crystal  system  theory  remark  result
bare NiSi(010), in the setting Pnma, whose b is the shortest axis  Si atom (bonded to 3 N, and to Ni of the surface) of intact adsorbed SiH(NMe2)3, coverage 0.89 per nm²  r2SCAN ΔSCF on r2SCAN+rVV10 geometries  its lab check passed, but had no case like this; the thin slab distorts; the surface is metastable, as it has a lower form; at best metastable, as a reacted form is lower  core-level Si 2p3/2 binding energy (from the Fermi level, calibrated to one measured line) 101.50 eV; core-level Si 2p3/2 binding-energy shift (relative to the substrate's own line) 1.93 eV; initial-state part of the Si 2p3/2 shift (relative to the substrate's own line) 0.86 eV; final-state (screening) part of the Si 2p3/2 shift (relative to the substrate's own line) 1.07 eV
clean Si-Co-Si trilayer-terminated CoSi2(111)  surface Si atom (bonded to 4 Co and 2 Si, and to N of the adsorbate; 1.3 Å below the adsorbate-free surface's top heavy atom) beside reacted NF3 (split into N (on Co and Si) and 3 × F (on Si)), coverage = 0.91/nm2  RPBE ΔSCF on r2SCAN+rVV10 geometries  its lab check passed, but had no case like this; other products may be lower  core-level Si 2p3/2 binding energy (from the Fermi level, calibrated to one measured line) 99.97 eV; core-level Si 2p3/2 binding-energy shift (relative to the substrate's own line) 0.48 eV
bare Si(100), with buckled dimers (p(2×2))  surface Si atom (bonded to 3 Si, and to O of the adsorbate; 0.7 Å below the adsorbate-free surface's top heavy atom) beside intact adsorbed SOCl2, coverage 0.85 per nm²  HSE06 ΔSCF on r2SCAN+rVV10 geometries  its lab check passed, but had no case like this; at best metastable, as a reacted form is lower; a bond of the surface opens  core-level Si 2p3/2 binding energy (from the vacuum level of the adsorbate-free surface, calibrated to one measured line) 105.50 eV; core-level Si 2p3/2 binding-energy shift (relative to the substrate's own line) 1.21 eV
dehydrated amorphous SiO2 with strained, exposed Si sites and 1.4 free OH/nm²  surface Si atom (bonded to 4 O, and to O of the adsorbate; 1.5 Å below the adsorbate-free surface's top heavy atom) beside intact adsorbed MeCHO, coverage = 0.69/nm2  HSE06 ΔSCF on r2SCAN+rVV10 geometries  its lab check passed, but had no case like this; one small patch, and a learned potential made the glass; the surface is metastable, as it has a lower form; at best metastable, as a reacted form is lower  core-level Si 2p3/2 binding energy (from the vacuum level of the adsorbate-free surface, calibrated to one measured line) 109.66 eV; core-level Si 2p3/2 binding-energy shift (relative to the substrate's own line) 0.81 eV